Calculations on AgBGeO4 [I-4] with LAK (remark: doubtful) yield a hole effective mass (harmonic mean over directions) of 3.385 m₀. With optPBE-vdW, we obtain for a 2D sheet of TiHfSe₄ [C2/m] (1 layer thick) an energy of cleavage of 0.3 J/m2. Calculations on ZrHfSbAs [P3̄m1] with PET-MAD-S 1.6 (machine-learned potential) yield a stiffness matrix element C44 of 105.2 GPa, a Poisson's ratio νH in the Hill approximation of 0.270, a vL (polycrystal) of 4.598 km/s, a polycrystalline transverse sound velocity of 2.580 km/s and a Debye characteristic temperature from elastic data of 305.0 K. Calculations on Al₂Ga₃In₂P₇ [R3m] with PBEsol yield a theoretical max. energy gap near EF of 1.055 eV and a theoretical E_gap (HOMO-LUMO) of 1.055 eV. With LDA, we obtain for a Pt atom occupying a Pd lattice site (next to 2 Ge and 9 Pd) in Pd₅Ge [C2/m] (1 of 30 replaced) a density of states within about 0.4 eV of the Fermi energy of 0.758 states/eV per atom. Calculations on Ag substituting for Au in Zr2AuAl2 [P4/mbm] (1 in 8) with HSE06 yield a density of states within about 0.4 eV of the Fermi energy of 0.301 states/eV per atom. With r2SCAN, we obtain for a neutral Pt-on-Sc antisite defect in Pt₃Sc₂Mg₂ [R3̄m] (supercell of 49 atoms) an average outward movement of the atoms coordinating the defect site of -0.056 Å and a maximum host-atom displacement of 0.245 Å. With PBEsol+DMFT, we obtain for Al₂Ru [I4/mmm] a largest lasting magnetic moment of any d shell in the paramagnetic regime of 0.000 Bohr magnetons and a maximum short-time (τ = 0) d-shell moment of 1.383 Bohr magnetons. Calculations on the HgLiKF₆(112̄0) surface [P312] (8.1 Å thick layer) with r2SCAN+SOC (remark: doubtful: the cells may differ in a second way, such as a distortion that only some of them made, so their differences needn't come from the stated change) yield an ionization energy of 7.9 eV. With LDA, we obtain for the Ag₃AsSe₄(100) surface [Pmn2₁] (11.9 Å thick layer) an ionization energy of 5.1 eV. With HSE06, we obtain for a neutral Zn-on-Pd antisite defect in ZnPdSr₂ [R3m] (supercell of 28 atoms) a density of states within about 0.4 eV of the Fermi energy of 0.559 states/eV per atom. Calculations on Se substituting for S (site 3 of 6) in Sn2S3Te [P3m1] (1 in 18) with vdW-DF2 (remark: doubtful: it includes the strain energy of another functional's geometry) yield an energy of substitution of 0.4 eV. With HSE06, we obtain for a neutral Se interstitial in Ca5MnSe6 [C2/m] (36-atom cell, from the pure elements) (remark: doubtful: it includes the strain energy of another functional's geometry) a ΔEf of 1.8 eV. With HSE06, we obtain for a neutral In-on-Au antisite defect (site 4 of 4) in In₂CuAu₉ [P4/mmm] (supercell of 24 atoms) (remark: doubtful) a density of states within about 0.4 eV of the Fermi energy of 0.284 states/eV per atom. With PBEsol, we obtain for the GaCoSc₂(110) surface [Fm3̄m] (6.8 Å thick layer) (remark: not the ground state) a net magnetic moment μ of 0.1 μ_B/atom. Calculations on Nb substituting for Ta in Hf2TaMoSi2 [Pmc21] (1 in 4) with PBEsol yield an energy of substitution of 0.0 eV.